Simulation summary

DD-RSH-CAM predicts that O on S's site in galena (PbS) [Fm-3m] has a shortest O–Pb separation, defect charge 0 of 2.27 Å and an off-centre displacement of the O atom at charge 0 of 0.82 Å.